Computed values

| compound | system | method | remark | core-level O 1s binding energy (from the vacuum level of the adsorbate-free surface, calibrated to one measured line) [eV] | core-level O 1s binding-energy shift (relative to the substrate's own line) [eV] |
|---|---|---|---|---|---|
| dried non-crystalline SiO2 with strained, surface-exposed Si and free OH at an areal density of 1.4 nm⁻² | surface O atom (bonded to Si, and to Si of the adsorbate; 0.8 Å below the adsorbate-free surface's top heavy atom) beside reacted SiH2I2 (split into HI2Si (on O) and H (on Si)), adsorption density 0.69 nm⁻² | PBEsol ΔSCF on r2SCAN+rVV10 geometries | its lab check passed, but had no case like this; one small patch, and a learned potential made the glass; the surface is metastable, as it has a lower form; other products may be lower | 537.84 | -0.34 |